Task: estimate the PET-OMat-S (machine-learned potential) result for a neutral indium-site vacancy in tetragonal Mg2NbIn (space group #123) (32-atom cell, from the pure elements).
Answer: formation enthalpy 2.2 eV